Simulation summary

Q: What does DFT (PBEsol) give for CoFe$_{2}$Ni$_{5}$ intermetallic (space group Cmmm, no. 65)?
A: The volume per atom is 10.6 Å³ per atom.

Task: estimate the PET-MAD-S 1.6 (machine-learned potential) result for Sr4GaSi3 (space group Pmm2) (+1% uniaxial strain along [001]).
Answer: volume per atom 28.7 Å³ per atom

Q: What does DFT-LDA give for Zn$_{2}$Si$_{2}$P$_{3}$Sb (space group C2, no. 5)?
A: The volume per atom is 20.3 Å³ per atom.

Task: estimate the DFT (PBEsol) result for NbCo$_{2}$NiSi$_{5}$ (niobium cobalt nickel silicide) (space group P3m1, no. 156) (+1.5% [1-100] uniaxial strain).
Answer: volume per atom 13.5 Å³ per atom

Q: What does DFT (PBEsol) give for NbCrPt$_{6}$ intermetallic (space group P4/mmm, no. 123)?
A: The ΔE$_{f}$ is -0.45 eV/atom.

Task: estimate the PBEsol+U result for YPt4Ag (space group F-43m).
Answer: average DOS within approximately ±0.2 eV of the Fermi level 0.683 states/eV per atom

Q: What does HSE06 hybrid DFT give for TaWNbC3 (space group P3m1) (remark: doubtful: it includes the strain energy of another functional's geometry)?
A: The ΔE$_{f}$ is -0.38 eV/atom.

Task: estimate the MACE-MPA-0 (machine-learned potential) result for Mn$_{2}$FeGa intermetallic (space group P4/mmm, no. 123).
Answer: bulk elastic modulus 133 GPa

Q: What does DFT (PBEsol) give for ScBiO$_{4}$ (scandium bismuth oxide) (space group Cmmm, no. 65)?
A: The Debye temperature derived from elastic moduli is 461.1 K and the harmonic average of the effective mass of holes over crystal directions is 1.595 mₑ.

Q: What does HSE06 hybrid DFT give for Au$_{6}$In$_{5}$ intermetallic (space group C2/m, no. 12) (-4.5% [100] uniaxial strain)?
A: The average DOS within approximately ±0.4 eV of the Fermi level is 0.282 states/eV per atom, the E$_{strained}$ − E$_{unstrained}$ is 10.39 meV/atom and the σ$_{uniaxial}$ (tensile > 0) is -3.351 GPa.

Task: estimate the r²SCAN+D3(BJ) result for Pb$_{4}$H$_{6}$Cl$_{10}$Si$_{4}$ (space group P-1, no. 2).
Answer: m$_{e}$* 1.02 mₑ

Task: estimate the r2SCAN meta-GGA result for ZrMnPd$_{6}$ intermetallic (space group P4/mmm, no. 123).
Answer: total magnetic moment per atom 0.57 Bohr magnetons per atom